DFT results

formula; space group; method; average electron effective mass [m₀]
ZnAlAsTe; R3m; r²SCAN; 0.13